First-principles data

- K4ScCr2F12 (space group Fdd2, No. 43): r²SCANh calculated minimum vertical gap between the valence and conduction bands 2.81 eV, ρ_calc 3.13 g cm⁻³
- Mg2FeH6 (space group Fm-3m, No. 225): r²SCAN calculated minimum vertical gap between the valence and conduction bands 2.48 eV